Simulation summary

Task: estimate the r2SCAN+rVV10 result for a Pca21 ZrO<sub>2</sub>(001) capacitor with NiO<sub>2</sub>-terminated LaNiO<sub>3</sub>(001) electrodes under short-circuit boundary conditions (8 cation planes thick, cubic perovskite LaNiO3 strained to fit the film, abrupt single-domain model, polarization counted from cubic fluorite, at the interface that the polarization points toward) (remark: not checked against measurements; the electrode is strained by up to 5.7%; an electrode reconstructed).
Answer: interfacial Zr–Ni contact density (Zr in the film, Ni in the electrode) 22.5 per nm², shortest contact distance between film Zr and electrode Ni atoms 2.90 Å, mean contact distance d(Zr_film–Ni_electrode) 3.10 Å, interfacial Zr–La contact density (Zr in the film, La in the electrode) 7.5 per nm², shortest contact distance between film Zr and electrode La atoms 4.07 Å and mean contact distance d(Zr_film–La_electrode) 4.08 Å